Relaxed structures from a DFT study of the reaction AsH3(g) + H* → AsH2* + H2(g) (exchange with a surface group; the two bonds swap partners) at a surface Sn atom next to Ge on H-covered Ge(001)-2×1

They can include metastable forms and reference structures, such as a clean host or a free molecule. Learned potentials proposed many of the starting structures, and made any amorphous part.

A slab (AsGe111H51Sn), relaxed in r2SCAN+rVV10 with the first 64 atoms held:
164
Lattice="16.001 0 0 0 16.001 0 0 0 27.5" pbc="T T F"
H 2 0.829 6
H 6 0.829 6
H 10.001 0.829 6
H 14.001 0.829 6
H 2 3.171 6
H 6 3.171 6
H 10.001 3.171 6
H 14.001 3.171 6
H 2 4.829 6
H 6 4.829 6
H 10.001 4.829 6
H 14.001 4.829 6
H 2 7.171 6
H 6 7.171 6
H 10.001 7.171 6
H 14.001 7.171 6
H 2 8.83 6
H 6 8.83 6
H 10.001 8.83 6
H 14.001 8.83 6
H 2 11.172 6
H 6 11.172 6
H 10.001 11.172 6
H 14.001 11.172 6
H 2 12.83 6
H 6 12.83 6
H 10.001 12.83 6
H 14.001 12.83 6
H 2 15.172 6
H 6 15.172 6
H 10.001 15.172 6
H 14.001 15.172 6
Ge 2 2 7
Ge 6 2 7
Ge 10.001 2 7
Ge 14.001 2 7
Ge 2 6 7
Ge 6 6 7
Ge 10.001 6 7
Ge 14.001 6 7
Ge 2 10.001 7
Ge 6 10.001 7
Ge 10.001 10.001 7
Ge 14.001 10.001 7
Ge 2 14.001 7
Ge 6 14.001 7
Ge 10.001 14.001 7
Ge 14.001 14.001 7
Ge 0 2 8.414
Ge 4 2 8.414
Ge 8.001 2 8.414
Ge 12.001 2 8.414
Ge 0 6 8.414
Ge 4 6 8.414
Ge 8.001 6 8.414
Ge 12.001 6 8.414
Ge 0 10.001 8.414
Ge 4 10.001 8.414
Ge 8.001 10.001 8.414
Ge 12.001 10.001 8.414
Ge 0 14.001 8.414
Ge 4 14.001 8.414
Ge 8.001 14.001 8.414
Ge 12.001 14.001 8.414
Ge 4.031 0 9.82
Ge 7.969 0 9.821
Ge 12.036 0 9.818
Ge 15.971 0.001 9.82
Ge 4.029 3.998 9.819
Ge 7.973 4.002 9.825
Ge 12.03 4 9.822
Ge 15.971 3.999 9.818
Ge 4.034 8.001 9.826
Ge 7.968 8.001 9.826
Ge 12.026 8.001 9.829
Ge 15.969 8.001 9.823
Ge 4.03 12.002 9.82
Ge 7.973 11.999 9.826
Ge 12.029 11.999 9.823
Ge 15.972 12.002 9.82
Ge 2 0.002 11.146
Ge 10.005 0 11.14
Ge 2 3.999 11.146
Ge 2 8.002 11.15
Ge 2.001 12 11.149
Ge 10.003 4.009 11.158
Ge 9.993 8.001 11.164
Ge 10.002 11.99 11.161
Ge 5.999 0 11.317
Ge 14.003 0.001 11.316
Ge 5.996 3.995 11.313
Ge 14.004 3.995 11.311
Ge 6.003 8.002 11.33
Ge 13.999 8.001 11.32
Ge 5.997 12.004 11.316
Ge 14.004 12.005 11.311
Ge 2.001 2 12.51
Ge 10.005 1.997 12.505
Ge 1.997 5.999 12.508
Ge 9.996 6.006 12.537
Ge 2.001 10.002 12.515
Ge 9.992 9.993 12.543
Ge 1.999 14.003 12.507
Ge 10.005 14.004 12.505
Ge 6 1.998 12.78
Ge 14.003 1.999 12.777
Ge 5.988 5.987 12.777
Ge 14.004 5.99 12.771
Ge 5.989 10.013 12.786
Ge 14.004 10.01 12.772
Ge 6 14.004 12.779
Ge 14.002 14.003 12.775
Ge 0.118 2 14.068
Ge 3.882 2 14.071
Ge 8.122 1.978 14.061
Ge 11.886 1.997 14.065
Ge 8.092 5.932 14.077
Ge 0.114 5.997 14.065
Ge 3.875 5.998 14.07
Ge 11.901 5.995 14.074
Ge 0.114 10.003 14.067
Ge 3.878 10.002 14.085
Ge 11.901 10.005 14.076
Ge 8.091 10.068 14.092
Ge 0.116 14.004 14.066
Ge 3.881 14.004 14.065
Ge 8.123 14.023 14.06
Ge 11.887 14.004 14.065
Ge 0.751 0.001 15.33
Ge 3.246 0 15.33
Ge 8.76 -0.001 15.33
Ge 11.254 0 15.33
Ge 0.749 4 15.33
Ge 3.244 3.999 15.332
Ge 8.757 3.954 15.328
Ge 11.253 3.992 15.33
Ge 0.742 7.999 15.323
Ge 3.235 7.995 15.333
Ge 0.744 12.004 15.328
Ge 3.238 12.011 15.33
Ge 11.255 12.009 15.331
Ge 8.76 12.052 15.334
Ge 11.409 7.999 15.383
Sn 8.75 7.994 15.54
H 0.214 -0.001 16.771
H 11.792 0 16.771
H 0.21 3.999 16.771
H 3.781 4.001 16.774
H 8.22 3.96 16.77
H 11.785 3.985 16.774
H 0.208 7.999 16.767
H 3.754 7.98 16.779
H 12.093 7.998 16.76
H 5.883 9.881 16.768
H 0.209 12.005 16.771
H 3.766 12.035 16.774
H 11.788 12.019 16.775
H 8.229 12.057 16.777
H 3.782 15.998 16.772
H 8.217 15.999 16.769
H 8.179 7.958 17.162
As 6.121 9.961 18.269
H 5.854 8.477 18.429
H 4.662 10.292 18.524

A slab (AsGe111H51Sn), relaxed in r2SCAN+rVV10 with the first 64 atoms held:
164
Lattice="16.001 0 0 0 16.001 0 0 0 27.5" pbc="T T F"
H 2 0.829 6
H 6 0.829 6
H 10.001 0.829 6
H 14.001 0.829 6
H 2 3.171 6
H 6 3.171 6
H 10.001 3.171 6
H 14.001 3.171 6
H 2 4.829 6
H 6 4.829 6
H 10.001 4.829 6
H 14.001 4.829 6
H 2 7.171 6
H 6 7.171 6
H 10.001 7.171 6
H 14.001 7.171 6
H 2 8.83 6
H 6 8.83 6
H 10.001 8.83 6
H 14.001 8.83 6
H 2 11.172 6
H 6 11.172 6
H 10.001 11.172 6
H 14.001 11.172 6
H 2 12.83 6
H 6 12.83 6
H 10.001 12.83 6
H 14.001 12.83 6
H 2 15.172 6
H 6 15.172 6
H 10.001 15.172 6
H 14.001 15.172 6
Ge 2 2 7
Ge 6 2 7
Ge 10.001 2 7
Ge 14.001 2 7
Ge 2 6 7
Ge 6 6 7
Ge 10.001 6 7
Ge 14.001 6 7
Ge 2 10.001 7
Ge 6 10.001 7
Ge 10.001 10.001 7
Ge 14.001 10.001 7
Ge 2 14.001 7
Ge 6 14.001 7
Ge 10.001 14.001 7
Ge 14.001 14.001 7
Ge 0 2 8.414
Ge 4 2 8.414
Ge 8.001 2 8.414
Ge 12.001 2 8.414
Ge 0 6 8.414
Ge 4 6 8.414
Ge 8.001 6 8.414
Ge 12.001 6 8.414
Ge 0 10.001 8.414
Ge 4 10.001 8.414
Ge 8.001 10.001 8.414
Ge 12.001 10.001 8.414
Ge 0 14.001 8.414
Ge 4 14.001 8.414
Ge 8.001 14.001 8.414
Ge 12.001 14.001 8.414
Ge 4.031 0 9.821
Ge 7.968 0 9.82
Ge 12.036 0 9.818
Ge 15.972 0 9.821
Ge 4.029 3.999 9.819
Ge 7.974 4.002 9.825
Ge 12.03 4.002 9.824
Ge 15.971 4 9.82
Ge 4.034 8 9.826
Ge 7.97 8 9.826
Ge 12.026 8 9.829
Ge 15.967 8 9.823
Ge 4.028 12.003 9.818
Ge 7.973 12 9.824
Ge 12.031 12 9.823
Ge 15.971 12.002 9.82
Ge 2.001 0 11.148
Ge 2 4 11.148
Ge 1.999 8 11.148
Ge 2 12.002 11.148
Ge 10.004 15.999 11.137
Ge 10.003 4.012 11.162
Ge 9.994 7.998 11.165
Ge 10.004 11.992 11.157
Ge 5.998 0 11.317
Ge 14.004 -0.001 11.316
Ge 5.997 3.995 11.313
Ge 14.003 3.999 11.315
Ge 6.004 8 11.328
Ge 13.999 8 11.323
Ge 5.995 12.008 11.31
Ge 14.004 12.004 11.314
Ge 2.001 2 12.511
Ge 10.003 1.995 12.5
Ge 1.998 6 12.511
Ge 9.995 6.007 12.548
Ge 1.998 10.001 12.51
Ge 9.995 9.995 12.535
Ge 2.001 14.001 12.511
Ge 10.005 14.004 12.505
Ge 5.999 1.998 12.78
Ge 14.005 1.998 12.775
Ge 5.991 5.986 12.779
Ge 14.002 5.994 12.781
Ge 5.988 10.016 12.772
Ge 14.004 10.009 12.776
Ge 6 14.004 12.779
Ge 14.004 14.001 12.778
Ge 0.118 2 14.07
Ge 3.882 2 14.072
Ge 8.123 1.977 14.059
Ge 11.886 1.993 14.055
Ge 8.09 5.932 14.089
Ge 0.117 5.999 14.07
Ge 3.878 5.997 14.071
Ge 11.897 5.998 14.092
Ge 0.117 10.003 14.07
Ge 3.878 10.004 14.069
Ge 11.897 10.005 14.076
Ge 8.089 10.069 14.069
Ge 0.119 14.002 14.07
Ge 3.883 14.001 14.071
Ge 8.121 14.023 14.06
Ge 11.886 14.003 14.066
Ge 0.752 0 15.331
Ge 3.247 0 15.332
Ge 8.76 0 15.329
Ge 11.254 0.001 15.328
Ge 8.759 3.948 15.334
Ge 0.75 3.999 15.332
Ge 3.245 3.999 15.334
Ge 11.257 3.98 15.33
Ge 0.751 8.001 15.329
Ge 3.248 8.001 15.329
Ge 0.751 12.002 15.332
Ge 3.246 12.002 15.332
Ge 8.753 12.045 15.326
Ge 11.249 12.008 15.331
Ge 11.388 8.008 15.392
Sn 8.722 8.01 15.543
H 0.215 -0.001 16.773
H 3.782 0.001 16.774
H 8.218 0.001 16.769
H 11.793 0.006 16.769
H 8.221 3.943 16.775
H 11.8 3.943 16.769
H 0.213 3.998 16.774
H 3.781 4 16.776
H 0.217 8.001 16.772
H 3.784 8.003 16.771
H 12.073 8.018 16.77
H 0.214 12.002 16.773
H 3.783 12.001 16.774
H 8.215 12.034 16.767
H 11.779 12.016 16.776
H 8.097 8.04 17.144
H 10.105 5.96 17.693
As 10.745 6.116 19.061
H 10.26 7.551 19.163
H 9.492 5.599 19.745

A slab (AsGe111H51Sn), relaxed in r2SCAN+rVV10 with the first 64 atoms held:
164
Lattice="16.001 0 0 0 16.001 0 0 0 27.5" pbc="T T F"
H 2 0.829 6
H 6 0.829 6
H 10.001 0.829 6
H 14.001 0.829 6
H 2 3.171 6
H 6 3.171 6
H 10.001 3.171 6
H 14.001 3.171 6
H 2 4.829 6
H 6 4.829 6
H 10.001 4.829 6
H 14.001 4.829 6
H 2 7.171 6
H 6 7.171 6
H 10.001 7.171 6
H 14.001 7.171 6
H 2 8.83 6
H 6 8.83 6
H 10.001 8.83 6
H 14.001 8.83 6
H 2 11.172 6
H 6 11.172 6
H 10.001 11.172 6
H 14.001 11.172 6
H 2 12.83 6
H 6 12.83 6
H 10.001 12.83 6
H 14.001 12.83 6
H 2 15.172 6
H 6 15.172 6
H 10.001 15.172 6
H 14.001 15.172 6
Ge 2 2 7
Ge 6 2 7
Ge 10.001 2 7
Ge 14.001 2 7
Ge 2 6 7
Ge 6 6 7
Ge 10.001 6 7
Ge 14.001 6 7
Ge 2 10.001 7
Ge 6 10.001 7
Ge 10.001 10.001 7
Ge 14.001 10.001 7
Ge 2 14.001 7
Ge 6 14.001 7
Ge 10.001 14.001 7
Ge 14.001 14.001 7
Ge 0 2 8.414
Ge 4 2 8.414
Ge 8.001 2 8.414
Ge 12.001 2 8.414
Ge 0 6 8.414
Ge 4 6 8.414
Ge 8.001 6 8.414
Ge 12.001 6 8.414
Ge 0 10.001 8.414
Ge 4 10.001 8.414
Ge 8.001 10.001 8.414
Ge 12.001 10.001 8.414
Ge 0 14.001 8.414
Ge 4 14.001 8.414
Ge 8.001 14.001 8.414
Ge 12.001 14.001 8.414
Ge 4.031 0 9.82
Ge 7.968 0 9.821
Ge 12.035 -0.001 9.817
Ge 15.971 0 9.819
Ge 4.03 3.999 9.821
Ge 7.972 4.002 9.827
Ge 12.028 4.002 9.824
Ge 15.972 4 9.82
Ge 4.034 7.999 9.827
Ge 7.967 8 9.827
Ge 12.025 8 9.829
Ge 15.97 8 9.823
Ge 4.029 12.003 9.818
Ge 7.973 12 9.825
Ge 12.031 12.001 9.822
Ge 15.972 12.002 9.819
Ge 2 -0.001 11.145
Ge 10.005 -0.001 11.138
Ge 2.001 4.002 11.15
Ge 2 12.001 11.147
Ge 10.001 4.013 11.163
Ge 2.001 7.998 11.151
Ge 9.992 7.998 11.165
Ge 10.004 11.993 11.157
Ge 5.998 0.001 11.317
Ge 5.997 3.998 11.318
Ge 14.003 3.997 11.311
Ge 6.003 7.996 11.333
Ge 13.999 8.001 11.319
Ge 5.996 12.006 11.312
Ge 14.004 12.005 11.311
Ge 14.002 15.999 11.313
Ge 1.999 1.998 12.507
Ge 10.006 1.996 12.502
Ge 2.004 6 12.518
Ge 9.987 6.008 12.549
Ge 1.998 10.001 12.51
Ge 9.998 9.995 12.534
Ge 2 14.001 12.509
Ge 10.005 14.004 12.504
Ge 5.997 1.998 12.78
Ge 14.001 1.996 12.77
Ge 5.99 5.986 12.794
Ge 14.003 5.994 12.77
Ge 5.988 10.013 12.776
Ge 14.005 10.011 12.77
Ge 5.999 14.004 12.779
Ge 14.003 14.002 12.776
Ge 0.113 1.995 14.061
Ge 3.877 1.997 14.069
Ge 8.123 1.975 14.056
Ge 11.888 1.995 14.061
Ge 8.088 5.935 14.105
Ge 0.112 6 14.064
Ge 3.878 5.995 14.093
Ge 11.9 5.999 14.075
Ge 0.114 10.004 14.066
Ge 3.876 10.004 14.072
Ge 11.902 10.006 14.073
Ge 8.093 10.071 14.071
Ge 0.117 14.001 14.067
Ge 3.881 14.001 14.069
Ge 8.122 14.024 14.06
Ge 11.886 14.004 14.064
Ge 0.748 0 15.328
Ge 8.761 0 15.329
Ge 11.255 0 15.329
Ge 8.768 3.943 15.329
Ge 0.733 3.995 15.322
Ge 3.224 3.988 15.335
Ge 11.262 3.991 15.327
Ge 0.741 8.002 15.325
Ge 3.237 8.006 15.336
Ge 0.748 12.002 15.329
Ge 3.243 12.004 15.332
Ge 8.757 12.047 15.326
Ge 11.253 12.008 15.329
Ge 3.243 15.999 15.33
Ge 11.408 8.004 15.384
Sn 8.747 8.017 15.543
H 0.211 0.001 16.77
H 3.778 0 16.773
H 11.793 0.001 16.77
H 8.252 3.917 16.778
H 0.193 3.989 16.763
H 3.726 3.957 16.786
H 11.789 3.981 16.773
H 0.203 8.004 16.767
H 3.753 8.027 16.784
H 12.095 8.008 16.76
H 0.211 12.002 16.771
H 3.777 12.009 16.774
H 8.219 12.037 16.767
H 11.785 12.018 16.773
H 8.219 15.999 16.768
H 8.169 8.077 17.164
As 6.139 5.828 17.827
H 5.548 4.684 18.628
H 7.428 5.789 18.625
H 5.529 6.856 18.762

A slab (AsGe111H49Sn), relaxed in r2SCAN+rVV10 with the first 64 atoms held:
162
Lattice="16.001 0 0 0 16.001 0 0 0 27.5" pbc="T T F"
H 2 0.829 6
H 6 0.829 6
H 10.001 0.829 6
H 14.001 0.829 6
H 2 3.171 6
H 6 3.171 6
H 10.001 3.171 6
H 14.001 3.171 6
H 2 4.829 6
H 6 4.829 6
H 10.001 4.829 6
H 14.001 4.829 6
H 2 7.171 6
H 6 7.171 6
H 10.001 7.171 6
H 14.001 7.171 6
H 2 8.83 6
H 6 8.83 6
H 10.001 8.83 6
H 14.001 8.83 6
H 2 11.172 6
H 6 11.172 6
H 10.001 11.172 6
H 14.001 11.172 6
H 2 12.83 6
H 6 12.83 6
H 10.001 12.83 6
H 14.001 12.83 6
H 2 15.172 6
H 6 15.172 6
H 10.001 15.172 6
H 14.001 15.172 6
Ge 2 2 7
Ge 6 2 7
Ge 10.001 2 7
Ge 14.001 2 7
Ge 2 6 7
Ge 6 6 7
Ge 10.001 6 7
Ge 14.001 6 7
Ge 2 10.001 7
Ge 6 10.001 7
Ge 10.001 10.001 7
Ge 14.001 10.001 7
Ge 2 14.001 7
Ge 6 14.001 7
Ge 10.001 14.001 7
Ge 14.001 14.001 7
Ge 0 2 8.414
Ge 4 2 8.414
Ge 8.001 2 8.414
Ge 12.001 2 8.414
Ge 0 6 8.414
Ge 4 6 8.414
Ge 8.001 6 8.414
Ge 12.001 6 8.414
Ge 0 10.001 8.414
Ge 4 10.001 8.414
Ge 8.001 10.001 8.414
Ge 12.001 10.001 8.414
Ge 0 14.001 8.414
Ge 4 14.001 8.414
Ge 8.001 14.001 8.414
Ge 12.001 14.001 8.414
Ge 4.031 0 9.821
Ge 7.969 0 9.821
Ge 12.036 0 9.819
Ge 15.971 0 9.822
Ge 4.028 3.998 9.818
Ge 7.974 4.002 9.825
Ge 12.031 4 9.823
Ge 15.971 3.999 9.82
Ge 4.033 8.001 9.825
Ge 7.969 8.001 9.825
Ge 12.027 8.001 9.828
Ge 15.967 8 9.823
Ge 4.028 12.003 9.819
Ge 7.973 12 9.825
Ge 12.03 12 9.823
Ge 15.971 12.002 9.82
Ge 2.001 0 11.148
Ge 10.005 0 11.141
Ge 2 4 11.148
Ge 1.999 8.001 11.149
Ge 2 12.001 11.148
Ge 10.005 4.008 11.158
Ge 9.994 8 11.162
Ge 10.003 11.991 11.16
Ge 5.998 0 11.317
Ge 14.003 0 11.318
Ge 5.995 3.993 11.31
Ge 14.003 3.997 11.315
Ge 6.003 8.001 11.326
Ge 13.999 8 11.323
Ge 5.996 12.007 11.311
Ge 14.003 12.004 11.314
Ge 2.001 2 12.512
Ge 10.005 1.997 12.506
Ge 1.998 6 12.511
Ge 9.997 6.006 12.536
Ge 1.998 10.002 12.511
Ge 9.996 9.993 12.54
Ge 2.001 14.001 12.511
Ge 10.004 14.004 12.507
Ge 5.999 1.997 12.779
Ge 14.003 2 12.78
Ge 5.989 5.986 12.772
Ge 14.003 5.993 12.778
Ge 5.989 10.015 12.774
Ge 14.004 10.009 12.777
Ge 6 14.004 12.78
Ge 14.003 14.002 12.779
Ge 0.119 2 14.071
Ge 3.883 1.999 14.071
Ge 8.121 1.979 14.061
Ge 11.885 1.998 14.068
Ge 8.09 5.935 14.069
Ge 0.117 5.999 14.07
Ge 3.879 5.997 14.071
Ge 11.896 5.999 14.082
Ge 0.117 10.003 14.07
Ge 3.879 10.004 14.071
Ge 11.898 10.004 14.082
Ge 8.089 10.067 14.076
Ge 0.118 14.002 14.07
Ge 3.883 14.001 14.072
Ge 8.121 14.023 14.062
Ge 11.885 14.004 14.068
Ge 0.752 0 15.332
Ge 3.248 0 15.332
Ge 8.758 0.001 15.331
Ge 11.252 0.001 15.332
Ge 0.752 4 15.332
Ge 3.247 3.999 15.333
Ge 8.751 3.958 15.326
Ge 11.248 3.994 15.334
Ge 0.75 8.001 15.328
Ge 3.247 8.001 15.328
Ge 0.751 12.002 15.332
Ge 3.246 12.003 15.334
Ge 8.753 12.045 15.329
Ge 11.249 12.009 15.334
Ge 11.391 8.002 15.391
Sn 8.72 7.998 15.551
H 0.216 -0.001 16.773
H 3.783 0.001 16.775
H 8.215 0.001 16.77
H 11.789 0.001 16.774
H 0.215 3.999 16.774
H 3.784 4.001 16.775
H 8.212 3.963 16.768
H 11.775 3.987 16.779
H 0.217 8 16.771
H 3.779 8.002 16.772
H 12.075 8.001 16.769
H 0.214 12.002 16.774
H 3.783 12.001 16.775
H 8.214 12.035 16.771
H 11.779 12.019 16.779
H 6.429 7.621 17.52
As 7.804 8.04 18.017
H 8.215 6.587 18.194
